Simulation summary

Formula; Case; Theory; Remark; (+2/+1) charge transition level above the VBM of 4H-SiC [eV]
P_C–H complex near the SiO2/4H-SiC(11-20) interface; Δz = 2.1 Å into 4H-SiC from interface 1; r²SCAN; "one site in one model; a metastable level in HSE06; includes a wider rearrangement of the stack; its depth differs with its charge; the same calculation in HSE06 missed its lab check"; 0.77